Simulation summary

Task: estimate the HSE06+D3 result for In3GaTeSe2S (Cm) (ordered, space group Cm, 50% unlike pairs).
Answer: ΔE relative to the Pm configuration 5.538 meV/atom

Task: estimate the MACE-MPA-0 (machine-learned potential) result for MgZnO2 (Pna21).
Answer: ΔE relative to the Pm configuration -2.167 meV/atom

Task: estimate the r²SCAN+D4 result for Zn2SSe (Pmn21) (remark: doubtful: it includes the strain energy of another functional's geometry).
Answer: ΔE relative to the Pm configuration -2.165 meV/atom

Task: estimate the WC result for In4N3P (Cc) (remark: doubtful: it includes the strain energy of another functional's geometry).
Answer: ΔE relative to the Pm configuration 3.307 meV/atom

Task: estimate the HSE12 result for Hg4Se3S (P-1) (remark: doubtful: it includes the strain energy of another functional's geometry).
Answer: ΔE relative to the Pm configuration -0.128 meV/atom

Task: estimate the PET-OMat-S (machine-learned potential) result for Au2InSb (P21/m) (ordered, space group P21/m, 60% unlike pairs).
Answer: ΔE relative to the Pm configuration 1.407 meV/atom

Q: What does N12 give for Ba2SrCaSe3S (P1) (remark: doubtful: it includes the strain energy of another functional's geometry)?
A: The ΔE relative to the Pm configuration is 2.566 meV/atom.

Q: What does PET-MAD-S 1.6 (machine-learned potential) give for NaLa2TlSe3S (C2/m) (ordered, space group C2/m, 42% unlike pairs)?
A: The ΔE relative to the Pm configuration is 5.920 meV/atom.

Q: What does PBEsol give for Ba2Pd2SeS3 (P-1)?
A: The ΔE relative to the Pm configuration is -3.558 meV/atom.

Q: What does HSE06 give for Na2MgZrSeS3 (C2/m) (C2/m order with 50% unlike pairs)?
A: The ΔE relative to the Pm configuration is -5.691 meV/atom.

Q: What does r²SCAN give for InBiSb2S3Te3 (Cm) (Cm order with 100% unlike pairs) (remark: doubtful: it includes the strain energy of another functional's geometry)?
A: The ΔE relative to the Pm configuration is -8.878 meV/atom.

Task: estimate the PET-MAD-S 1.6 (machine-learned potential) result for Pb3GeSe4 (Pm) (P1 order) (remark: doubtful: it includes the strain energy of another functional's geometry).
Answer: ΔE relative to the Pm configuration 2.784 meV/atom